Calculated properties

Q: What does PBE0-D3(BJ)//ωB97X-D3(BJ) give for the product complex of the gas-phase protolysis WF6 + CH3C(O)OH → W(CH3C(O)O)F5 + HF (singlet) (remark: not checked against measurements)?
A: The enthalpy at 298 K relative to the separated reactants is 18.5 kJ/mol.

Q: What does ωB97M-V//ωB97X-D3(BJ) give for a ligand-transfer intermediate in the gas-phase reaction TaHI<sub>4</sub> + BH<sub>3</sub> → TaH<sub>2</sub>I<sub>3</sub> + BH<sub>2</sub>I (singlet, with both the old and the new bonds) (remark: not checked against measurements)?
A: The enthalpy at 298 K relative to the separated reactants is -83.0 kJ/mol.

Task: estimate the r²SCAN ΔSCF result for an O atom (of a hydroxyl; neighbours Ga at 1.92 Å (which has 4 O), Ga at 1.98 Å (4 O); H at 0.977 Å; 0.98 Å from the defect) at interstitial H (charge +1; as a hydroxyl; nearest metals Ga at 2.4 Å, Ga at 2.5 Å, Ga at 2.5 Å, Ga at 2.6 Å and In at 3.2 Å) in amorphous In-Ga oxide (In:Ga = 1:1) (remark: a learned potential made the glass; without the cell's charged background, about 0.2 eV higher per unit of positive charge).
Answer: core-level O 1s binding-energy shift (relative to its element's mean in the defect-free film) 1.85 eV

Task: estimate the rev-vdW-DF2 result for P adsorbed on Al-terminated NiAl(100) (1.5 P atoms/nm², most stable site).
Answer: height of P above the clean surface's top atoms 1.42 Å, distance from P to the nearest Al 2.48 Å, distance from P to the nearest Ni 2.84 Å and Bader charge of P -1.80 e

Q: What does HSE06 hybrid DFT give for extra H atom at an interstitial site near the amorphous HfO<sub>2</sub>/amorphous In<sub>2</sub>O<sub>3</sub> interface (3.2 Å into the amorphous In2O3 from interface 1, bonded to 1 O at charge +1, bonded to 1 In at charge -1, Fermi level at the VBM of amorphous In2O3, against H2 molecules) (remark: one site in one model; includes a wider rearrangement of the stack; not checked against measurements)?
A: The formation energy (charge 0) is 3.26 eV.

Q: What does HSE06+rVV10 on r²SCAN+rVV10 geometries give for one In adatom on free-standing monolayer 1H-MoS<sub>2</sub> with two S vacancies, one per face at the closest possible separation, under 2% biaxial tensile strain (remark: not checked against measurements)?
A: The barrier to pass through the sheet from where it lands is 2.34 eV.

Q: What does r²SCAN with half a core hole give for an O atom (neighbours Ga at 1.93 Å (which has 5 O), Zn at 1.96 Å (4 O), Zn at 2.07 Å (5 O), In at 2.30 Å (6 O)) in amorphous phase of In-Ga-Zn-O with 2:1:3 cation stoichiometry (defect-free, quenched sample 5, 1 eV broadening, energy scale calibrated to ZnO's measured peak) (remark: not checked against measurements; a learned potential made the glass)?
A: The peak cross-section of the O K-edge absorption (1st of 4 peaks) is 1.03 Mb, the peak cross-section of the O K-edge absorption (2nd of 4 peaks) is 0.95 Mb, the peak cross-section of the O K-edge absorption (3rd of 4 peaks) is 0.85 Mb and the peak cross-section of the O K-edge absorption (4th of 4 peaks) is 0.59 Mb.

Q: What does PBEsol + non-self-consistent spin-orbit coupling on rescaled r²SCAN geometries give for a free-standing 0.66 nm thick (112) film of NbP (space group I41md) (6 atomic layers, unlike faces with the top one Nb-terminated, with 3.4 F atoms/nm² adsorbed in an ordered layer on the top face, 300 K, current along [11-1]) (remark: not checked against measurements; functionals differ widely on its moments)?
A: The ballistic conductance per width is 2.41 G₀/nm, the ballistic conductance per cross-sectional area is 0.286 ×10¹⁵ S/m², the ratio to the bulk's ballistic conductance per area is 8.12, the ratio to the bulk's conductivity (at the same constant relaxation time) is 4.84 and the ratio to the clean film's ballistic conductance (along the same crystal direction) is 0.769.

Q: What does r²SCAN+rVV10 on r²SCAN geometries give for (0001) cleavage through a layer of substitutional Se on Ru sites in hexagonal Ru (ruthenium metal) (space group P6<sub>3</sub>/mmc) (3.95 Se per nm² or 1 per 4 primitive cells of the plane, neutral cell, cut between atomic planes 2.13 Å apart) (remark: the same calculation in r2SCAN missed its lab check)?
A: The change in the relaxed work of separation per Se atom (its segregation energy from the crystal to the new surface, negative if it embrittles) is -2.99 eV and the relative change in the relaxed work of separation (from the pure crystal's) is -28.9 %.

Q: What does DD-r²SCAN give for a Co<sub>Al</sub> center in 2H-aluminium nitride (net spin 5 μB at charge +1 and 4 μB at charge 0) (remark: such values missed their lab check)?
A: The emission width at 0 K (electron capture at charge +1) is 0.55 eV.

Q: What does r²SCAN with HSE06 band edges give for a Ta<sub>Si</sub> center in orthorhombic Si<sub>2</sub>CN<sub>4</sub> (silicon carbodiimide nitride) (space group Aea2) (remark: a charge may not be stable; a further charge may be stable; the carriers may be the host's own; this method missed its lab check)?
A: The lowest stable charge is -3 e.

Task: estimate the HSE06 hybrid DFT result for an O vacancy–N complex in the interface region of SiO<sub>2</sub> on Si(001), model no. 3 (1.8 Å into the amorphous SiO2 from interface 1) (remark: one site in one model; includes a wider rearrangement of the stack; the defect moves or rebonds away from this site; its depth differs with its charge; not checked against measurements).
Answer: passivation reaction energy (negative if exothermic) exchanging atoms with N2 molecules (Fermi level at mid-gap of Si) -1.63 eV and passivation reaction energy (negative if exothermic) from NH3, releasing 3/2 H2 (Fermi level at mid-gap of Si) -0.52 eV